Simulation summary

Within r²SCAN, the (103) facet of Hf₂NTi in Immm is found to have an electron work function of 3.74 eV.

The (112) facet of MnPd₆Ta in P4/mmm was studied in r²SCAN, where its electron work function equals 4.81 eV.

The (131) facet of Ag₂LaSb₂ in Cmcm was studied in r2SCAN+rVV10, where its electron work function equals 3.91 eV.

The (113) facet of Cu₂GaY₃ in Cmcm was studied in r²SCAN, where its electron work function equals 3.38 eV.

Within r²SCAN, the (011) facet of MoPt₃ in Pmmn is found to have an electron work function of 5.39 eV.

The (112) facet of Ag₂SbSe₃ in Pnma was studied in r2SCAN+rVV10, where its electron work function equals 5.10 eV.

Within r²SCAN, the (20-21) facet of C₂SiTi₄ in P6₃/mmc is found to have an electron work function of 3.74 eV.

Within GGA-PBEsol, the (131) facet of AsSc₃Te₂ in C2/m is found to have an electron work function of 3.56 eV.